Simulation summary

crystal; symmetry; functional; remark; largest local moment [μ_B]; magnetic polarization J [T]; energy change from FM to the most stable non-FM ordering [meV per magnetic atom]
Ca10CoCr9O40; I-4m2; r2SCAN+U; the magnetic order is undecided; 1.67; 0.04; 0.0